HSE06 gives neutral Ta on the Te site (next to 3 Cu and 1 Ta) in Cu6TaTe8V [P-4m2] (32 atoms per supercell, pure elements as reference) (remark: doubtful: it includes the strain energy of another functional's geometry) a formation energy of 5.65 eV.